Calculated properties

OH-terminated α-cristobalite SiO₂(101) with 4.9 single Si-OH groups per nm², band of the Hf-N stretch of N bonded to two C and Hf (mixed with the skeletal bend at N bonded to two C and Hf; symmetric N-C stretch of CH3 bonded to N; one mode per cell) at the reacting site before the step O-Hf(C5H5)(NMe2)(OH)* + H2O → O-Hf(C5H5)(OH)2* + HNMe2 (earlier: HfCp(NMe2)3 binds at O-H and loses NMe2 as HNMe2, then H2O replaces the grafted group's NMe2 with OH, releasing HNMe2), in-plane cell area of 1.6 nm² by r2SCAN+rVV10 (remark: not checked against measurements) -> IR intensity per cell from the dynamic dipole normal to the surface 1.8 km/mol